Sc5Ge3 (P63/mcm), on the r2SCAN structure; RPA; energy required to separate the solid into free neutral atoms 4.80 eV/atom
NaYbS2 (R-3m); r²SCAN; energy required to separate the solid into free neutral atoms 4.17 eV/atom
KNbO3 (Pm-3m); r²SCAN; energy required to separate the solid into free neutral atoms 5.91 eV/atom
Gd5Si3 (P63/mcm, #193); r2SCAN+rVV10; energy required to separate the solid into free neutral atoms 5.23 eV/atom
monoclinic GeP, on the r2SCAN+rVV10 structure; RPA; energy required to separate the solid into free neutral atoms 3.63 eV/atom
C14 Fe2Nb; r²SCAN; energy required to separate the solid into free neutral atoms 5.28 eV/atom
GeLi2Zn (F-43m, #216); r2SCAN+rVV10; energy required to separate the solid into free neutral atoms 2.60 eV/atom
Ga2S4Sr (Fddd, #70); r2SCAN+rVV10; energy required to separate the solid into free neutral atoms 4.29 eV/atom
ZrSi2 (Cmcm), on the r2SCAN structure; RPA; energy required to separate the solid into free neutral atoms 5.58 eV/atom
GaPd (P213, #198), on the r2SCAN structure; RPA; energy required to separate the solid into free neutral atoms 3.87 eV/atom
rock-salt NY (Fm-3m, #225); r2SCAN+rVV10; energy required to separate the solid into free neutral atoms 6.61 eV/atom [lab value: cohesive energy 1197 kJ/mol (heats of formation)]
Ruddlesden-Popper Ba2S4Zr; r²SCAN; energy required to separate the solid into free neutral atoms 5.30 eV/atom
Co3Nb (P63mc, #186); r2SCAN+rVV10; energy required to separate the solid into free neutral atoms 5.47 eV/atom
cotunnite-type Br2Pb (Pnma, #62), on the r2SCAN+rVV10 structure; diffusion Monte Carlo; energy required to separate the solid into free neutral atoms 3.07 eV/atom [lab value: cohesive energy 2.42 eV per atom (heats of formation)]
sanbornite (BaO5Si2); r²SCAN; energy required to separate the solid into free neutral atoms 6.37 eV/atom
B33 HfPt; r²SCAN; energy required to separate the solid into free neutral atoms 7.28 eV/atom